First-principles data

MACE-MPA-0+D3(BJ) (machine-learned potential) gives KFeO3 in R-3 a shear modulus (Hill average) of 26.02 GPa, a Young's modulus (Hill average) of 66.72 GPa, a Poisson's ratio (Hill average) of 0.282, a longitudinal speed of sound in a polycrystal of 5.077 km/s, a transverse speed of sound in a polycrystal of 2.797 km/s and an elastic Debye temperature of 382.6 K.
PBEsol gives Sr5Bi2OSe in P4/mmm a shear modulus (Hill average) of 26.77 GPa, a Young's modulus (Hill average) of 66.08 GPa, an elastic constant C11 of 84.13 GPa, an elastic constant C12 of 19.64 GPa and an elastic constant C13 of 20.96 GPa.
PET-OMat-S (machine-learned potential) predicts that Mg4Pd3Cd in R-3m has a shear modulus (Hill average) of 24.45 GPa, a Young's modulus (Hill average) of 66.46 GPa, an elastic constant C11 of 130.5 GPa, an elastic constant C12 of 61.91 GPa, an elastic constant C13 of 45.55 GPa and an elastic constant C33 of 139.8 GPa.
PET-OMAD-S (machine-learned potential) predicts that Pb2Te3 in C2/c has a shear modulus (Hill average) of 14.43 GPa, a Young's modulus (Hill average) of 37.36 GPa, a Poisson's ratio (Hill average) of 0.294, a longitudinal speed of sound in a polycrystal of 2.481 km/s, a transverse speed of sound in a polycrystal of 1.339 km/s and an elastic Debye temperature of 138.9 K.
PET-MAD-S 1.6 (machine-learned potential) predicts that LuAgO2 in P63/mmc has a shear modulus (Hill average) of 30.48 GPa, a Young's modulus (Hill average) of 83.80 GPa, an elastic constant C11 of 178.5 GPa, an elastic constant C12 of 59.04 GPa, an elastic constant C13 of 71.82 GPa and an elastic constant C33 of 260.5 GPa.
PBEsol predicts that Y2S3 in P21/m (using the Bi2S3 cell parameters) has a shear modulus (Hill average) of 18.53 GPa, a Young's modulus (Hill average) of 42.99 GPa, a Poisson's ratio (Hill average) of 0.160, a longitudinal speed of sound in a polycrystal of 3.760 km/s and a transverse speed of sound in a polycrystal of 2.392 km/s.
SevenNet-l3i5 (machine-learned potential) gives Zr5C4O in R-3m a shear modulus (Hill average) of 101.7 GPa, a Young's modulus (Hill average) of 263.7 GPa, an elastic constant C11 of 365.4 GPa, an elastic constant C12 of 142.6 GPa, an elastic constant C13 of 142.9 GPa and an elastic constant C33 of 355.9 GPa.
PET-OMat-S (machine-learned potential) predicts that Ti3Rh2Cu2Al in Pmm2 has a shear modulus (Hill average) of 43.53 GPa, a Young's modulus (Hill average) of 118.0 GPa, a Poisson's ratio (Hill average) of 0.355, a longitudinal speed of sound in a polycrystal of 5.228 km/s, a transverse speed of sound in a polycrystal of 2.478 km/s and an elastic Debye temperature of 338.5 K.
PET-OMat-S (machine-learned potential) gives ScCoCuSn in F-43m a shear modulus (Hill average) of 42.42 GPa, a Young's modulus (Hill average) of 113.5 GPa, an elastic constant C11 of 143.9 GPa, an elastic constant C12 of 102.7 GPa, an elastic constant C44 of 68.47 GPa and a Poisson's ratio (Hill average) of 0.338.
PET-MAD-S 1.6 (machine-learned potential) predicts that LuGe in Cmcm (using the YGe cell parameters) has a shear modulus (Hill average) of 41.56 GPa, a Young's modulus (Hill average) of 100.5 GPa, a Poisson's ratio (Hill average) of 0.209, a longitudinal speed of sound in a polycrystal of 3.545 km/s, a transverse speed of sound in a polycrystal of 2.150 km/s and an elastic Debye temperature of 249.2 K.
MACE-MPA-0 (machine-learned potential) predicts that Y6ScInN8 in P2/m has a shear modulus (Hill average) of 109.6 GPa, a Young's modulus (Hill average) of 266.4 GPa, a Poisson's ratio (Hill average) of 0.215, a longitudinal speed of sound in a polycrystal of 7.155 km/s, a transverse speed of sound in a polycrystal of 4.309 km/s and an elastic Debye temperature of 586.4 K.
MACE-MPA-0 (machine-learned potential) gives Ba2CdO3 in Pnma a shear modulus (Hill average) of 30.14 GPa, a Young's modulus (Hill average) of 79.13 GPa, a Poisson's ratio (Hill average) of 0.313, a longitudinal speed of sound in a polycrystal of 4.178 km/s, a transverse speed of sound in a polycrystal of 2.181 km/s and an elastic Debye temperature of 272.2 K.